Computed values

[HSE06+D3(BJ)] Ga6In2SSe7 (space group P3m1, trigonal): me* = 0.16 m_0
[HLE17] BaSrBiTaO6 (space group Cm): me* = 0.77 m_0
[r²SCAN+D3(BJ)-ATM] AsHKNa (space group P3m1, trigonal): me* = 0.26 m_0
[LDA] Au3Se2TaTe2 (space group Cmm2, orthorhombic): me* = 0.22 m_0
[LDA] AlClHgS (space group P3m1, trigonal): me* = 0.26 m_0
[WC] CdMgSSe (space group P3m1, trigonal), at 3 GPa: me* = 0.16 m_0
[SOGGA] Br2CdCl2Rb2 (space group I4/mmm, tetragonal): me* = 0.43 m_0
[PBEsol+U] BVO4 (space group I41/amd): me* = 2.62 m_0